Simulation summary

Al2In3N3P2 (Cm) was studied in DFT-HSE06, where its calculated direct band gap equals 0.509 eV.
Within DFT-PBEsol, ReZnPbSrO6 (I-4) is found to have a mean atomic volume of 12.5 Å³ per atom.
Within HISS, a neutral Ga vacancy in Sc3RhGa2 (P4/mmm) (24-atom cell) is found to have an electronic density of states near the Fermi level (within about 0.4 eV) of 0.361 states/eV per atom.
A (11-20)-oriented surface of Ga3N2P (P3m1) (t_film = 6.8 Å) was studied in DFT-HSE06, where its calculated direct band gap equals 1.783 eV.
Within r2SCAN+rVV10, cobalt carbodiimide (P6_3/mmc) is found to have an electronic density of states near the Fermi level (within about 0.4 eV) of 0.337 states/eV per atom.
A (0001)-oriented surface of lithium arsenide (P6_3/mmc) (t_film = 11.7 Å) was studied in PET-MAD-S 1.6+D3(BJ) (machine-learned potential), where its surface energy γ equals 0.70 J/m².
Within DFT-r2SCAN, a neutral Ru vacancy (site 2 of 2) in PbSnRu2O6 (R3) (30-atom cell) is found to have an electronic density of states near the Fermi level (within about 0.4 eV) of 0.345 states/eV per atom, a degree of spin polarisation around EF of -68.94 %, a cell spin magnetic moment of 7.937 μ_B and a maximum spin magnetic moment on a single atom of 1.129 μ_B.
A (110)-oriented surface of GaFeZr4 (P4/mcc) (t_film = 13.7 Å) was studied in DFT-r2SCAN, where its electronic density of states near the Fermi level (within about 0.2 eV) equals 0.925 states/eV per atom.
Y4BSeS2 (Cmmm) was studied in DFT-r2SCAN, where its calculated band gap equals 0.00 eV.
The (110) surface of MgHf4Zn (P4/mmm) (8.9 Å film) was studied in DFT-r2SCAN, where its vacuum work function equals 3.91 eV.
Within DFT-HSE06, a (100)-oriented surface of Ir2LaGeP (P4/nmm) (t_film = 4.1 Å) is found to have a vacuum work function of 3.88 eV.
An ultrathin sheet of ZrSeHI (R3m) (3-layer slab) was studied in DFT (LDA), where its calculated band gap equals 0.00 eV.
Sn2Sr3GeF18 (R32) was studied in SevenNet-l3i5+D3(BJ) (machine-learned potential), where its GH equals 11.29 GPa, its Young's modulus E in the Hill approximation equals 29.92 GPa, its maximum zone-centre vibrational frequency of the computational cell equals 586.6 cm-1, its energy relative to the composition-weighted average of SrSnF6 and SrGeF6 in their P312 forms equals 1.399 meV per atom, its Hill-averaged Poisson ratio equals 0.326 and its longitudinal sound velocity vl (polycrystalline) equals 3.385 km s⁻¹.
AlCu3Ti4 (P4mm) was studied in WC, where its electronic density of states near the Fermi level (within about 0.4 eV) equals 0.598 states/eV per atom.
A (110)-oriented surface of W5As4 (I4/m) (t_film = 20.3 Å) was studied in DFT-r2SCAN, where its mean nearest-neighbour distance equals 2.527 Å, its film thickness (nucleus to nucleus) equals 18.47 Å and its smallest interatomic separation equals 2.467 Å.
Within DFT-r2SCAN, Sb substituting for Sn (10-fold site) in Pd2AgSn4 (R-3m) (1 in 16) is found to have an electronic density of states near the Fermi level (within about 0.4 eV) of 0.366 states/eV per atom.
Within DFT-PBEsol, Zn7Ga3 (P-1) is found to have a bulk modulus K of 74 GPa.
Within MACE-MPA-0 (machine-learned potential), Sc_{Ba} (site 2 of 2) in barium titanate (C222_1) (1 out of 6) is found to have a substitution energy of 0.00 eV.
Within DFT-PBEsol, a thin film exposing the (001) face of SnTaTi (about 7 Å thick, with antimony in place of the outermost tin) is found to have an electronic density of states near the Fermi level (within about 0.2 eV) of 0.724 states/eV per atom.
Zn5Hg2S6Te (R3m) was studied in DFT-HSE06, where its calculated maximum bandgap in the neighbourhood of the Fermi energy equals 0.466 eV and its calculated energy gap between occupied and unoccupied states equals 0.466 eV.
Within DFT-HSE06, a (11-20)-oriented surface of Ag2SrTe2 (P-3m1) (t_film = 11.6 Å) is found to have a VBM depth below vacuum of 4.80 eV.
Within DFT-r2SCAN, neutral V_{Au} (next to 6 Au, 3 In and 5 Sc) in InAu3Sc2 (P-3m1) (36-atom simulation cell, with respect to the elemental phases) is found to have an E_f of 1.39 eV.
Zr substituting for In (6-fold site) in Pt2In3 (P-3m1) (1 in 18) was studied in DFT (LDA), where its electronic density of states near the Fermi level (within about 0.4 eV) equals 0.302 states/eV per atom.
Sr_{K} in K3B6O10Br (R3m) (1 out of 6) was studied in DFT-HSE06, where its substitution energy equals 0.86 eV.
Within DFT-r2SCAN, Cr substituting for Al in MnAl12 (Im-3) (1 in 24) (remark: doubtful: the cells may be in different spin or electronic states, so their differences needn't come from the stated change) is found to have an a of 7.451 Å, an average of the 11 shortest interatomic distances from the doping site of 2.763 Å and a volume change per atom of 1.320 %.
Ti2InN (R3m) was studied in r2SCAN+SOC, where its electronic density of states near the Fermi level (within about 0.4 eV) equals 0.504 states/eV per atom.
O_{S} (next to 2 Mo and 1 W) in MoTiW2S8 (Pmm2) (1 out of 32) was studied in HSE06+D3(BJ), where its electronic density of states near the Fermi level (within about 0.4 eV) equals 0.161 states/eV per atom.
A (010)-oriented surface of Ga4InPAs4 (Imm2) (t_film = 4.0 Å) was studied in PBEsol+D3 (remark: doubtful: it includes the strain energy of another functional's geometry), where its surface energy γ equals 0.73 J/m².
Within DFT-HSE06, PtSrBa (P3m1) (remark: doubtful: it includes the strain energy of another functional's geometry) is found to have an enthalpy of formation of -0.68 eV/atom.
Within r2SCAN+SOC, a (100)-oriented surface of InMgCa (Pnma) (t_film = 7.7 Å) is found to have a surface energy γ of 0.81 J/m².
Within DFT-HSE06, As_{Sb} in IrZr6Sb2 (P-62m) (25% As-doped) is found to have an electronic density of states near the Fermi level (within about 0.4 eV) of 0.544 states/eV per atom.
A (100)-oriented surface of RuMoNb6 (I4/mmm) (t_film = 11.3 Å) was studied in DFT-PBEsol, where its vacuum work function equals 4.44 eV.